DFT results

We ran r2SCAN+D3(BJ) on Bi2In2S3O3 (space group #1) (remark: doubtful: it includes the strain energy of another functional's geometry) and found that its formation energy referenced to the R-3 phases of BiInO3 and BiInS3 is 98.69 meV per atom.